formula  case  theory  remark  Fermi level above the amorphous InGaZn$_{4}$O$_{7}$ VBM at which charge states +2 and +1 have equal formation energy [eV]
V_O with added N near the a-HfO$_{2}$/a-InGaZn$_{4}$O$_{7}$ interface  depth in a-InGaZn$_{4}$O$_{7}$ = 2.7 Å, relative to interface 1  TASK  one site in one model; a metastable level in HSE06; includes a wider rearrangement of the stack; the same calculation in HSE06 missed its lab check  1.12
Ti on Zn's site with added H near the interface of amorphous Al2O3 on amorphous InGaZn4O7  2.3 Å into the amorphous InGaZn4O7 from interface 1  HSE06  one site in one model; a metastable level; the glass itself may hold the carrier; includes a wider rearrangement of the stack; a lower state of another sort isn't counted; this method missed its lab check  2.33